Calculated properties

α-Ga2O3, (0001) surface, 13.5 Å film by PBEsol → ⟨d_NN⟩ 1.896 angstrom, film thickness t from the outermost nuclear positions 11.37 angstrom, smallest interatomic separation 1.782 angstrom
WMoO4 in Cmmm, (100) surface, 3.5 Å film by PBEsol → surface energy γ 1.8 J/m²
trigonal NbBaSbO6 in P312 by WC → electron effective mass 0.63 mₑ
tetragonal VTiO4 in I-4m2, (100) surface, 3.8 Å film by r²SCAN → EA 4.7 eV